At the PBEsol level, Co₂GaV [P4/mmm] shows a net spin moment of 0.49 μB per atom. Experimentally, Co2GaV (Fm-3m) has a saturation moment per atom of 0.49 μB. According to PBEsol, AlZrAu₂ [P4/mmm] has an atomic volume of 17.3 Å³/atom. At the PET-OMat-S (machine-learned potential) level, TiAu2Cd [Fm-3m] shows an arithmetic mean of the Voigt and Reuss shear moduli of 31.95 GPa, a Young's modulus (Voigt–Reuss–Hill average) of 88.07 GPa, a C11 of 134.4 GPa, a C12 of 113.7 GPa, a C44 of 64.81 GPa and a Poisson's ratio (Hill) of 0.378. At the HISS level, Sn₂Ag [I4/mcm] shows an atomic volume of 23.7 Å³/atom. According to PBEsol, Zr₃Mg [Pmm2] (remark: without LO-TO splitting) has a maximum zone-center phonon frequency (no LO-TO splitting) of 258 1/cm. According to r²SCAN+D3(BJ)-ATM+SOC, ScNa₂Cl₅ [P4/mmm] has a calculated lowest direct bandgap of 3.613 eV. According to HSE06, zinc aluminate spinel [Fd3̄m] (uniaxially strained by -0.75% along [110]) has a calculated lowest direct bandgap of 5.978 eV, a strain energy per atom of 0.496 meV per atom and a uniaxial normal stress (compression negative) of -2.258 GPa. According to HSE06, YK₂O₆I [Fm3̄m] ((001) biaxial strain, ε∥ = +3%, ε⊥ = 0) has a lowest optical-branch frequency at the BZ center (negative for an imaginary mode) of 117.8 1/cm. At the PET-OMat-S (machine-learned potential) level, B₅P₃NSb [R3m] (remark: without LO-TO splitting) shows a maximum zone-center phonon frequency (no LO-TO splitting) of 915 1/cm. At the SevenNet-0 (machine-learned potential) level, NbW₂B₂ [P4/mbm] shows a C44 of 91.77 GPa, a Poisson's ratio (Hill) of 0.382, a longitudinal sound speed in the polycrystalline material of 5.442 km/s, a transverse wave speed cT in a polycrystalline solid of 2.379 km/s and a Debye temperature from elastic wave velocities of 348.6 K. According to r²SCAN0+SOC, ordered Cd₀.₈Hg₀.₂Se₀.₂Te₀.₈ [I4̄] (uniaxially strained by +1.2% along [110]) has an atomic volume of 33.4 Å³/atom. At the r2SCAN level, In₂Co₃B₂ [Cmmm] shows an atomic volume of 11.9 Å³/atom. According to MACE-MPA-0 (machine-learned potential), B₇N₅P₂ [I4̄m2] (remark: doubtful: it relaxed to a cell whose proportions differ from the given one's by over 8%) has an atomic volume of 7.4 Å³/atom. According to PBEsol, Sr2GeO4 [P21/m] (at 2 GPa) (remark: without LO-TO splitting) has a maximum zone-center phonon frequency (no LO-TO splitting) of 735 1/cm. According to rSCAN, CaCo2Si2 [I4/mmm] has a calculated bandgap energy of 0.00 eV. According to HSE06, BeCdSe2 [P-4m2] has a calculated bandgap energy of 2.50 eV. At the PBEsol level, ZnAu₂Sc [P4/mmm] shows a lowest optical-branch frequency at the BZ center (negative for an imaginary mode) of 63.59 1/cm, an e-ph resistivity at room temperature (I ∥ ab) of 16.20 μΩ-cm, a phonon-limited electrical resistivity ρc at room temperature of 19.14 μΩ-cm, an electron-phonon coupling strength λ of 0.505 and an electron mean free path at room temperature of 6.535 nm. According to LDA, InIr₂Zr [Fm3̄m] has a formation enthalpy of -0.56 eV per atom. At the r2SCAN level, InCdAsS [R3m] (remark: without LO-TO splitting) shows a maximum zone-center phonon frequency (no LO-TO splitting) of 273 1/cm. At the PBEsol level, SnCu₂Te₃ [Imm2] (under biaxial strain of -1.6% in the (001) plane) shows an atomic volume of 27.6 Å³/atom. According to PET-OMAD-S (machine-learned potential), MgCa₄Te₅ [R3̄m] has a lowest optical-branch frequency at the BZ center (negative for an imaginary mode) of 45.11 1/cm. At the HSE06 level, PbSnGe₂Si₈ [P1] shows a calculated lowest direct bandgap of 1.012 eV. At the optB88-vdW level, InNb₄B₂P [P6̄m2] shows an atomic volume of 15.6 Å³/atom. According to PBEsol, InAuTe₂ [I4̄2d] has a lowest optical-branch frequency at the BZ center (negative for an imaginary mode) of 22.03 1/cm.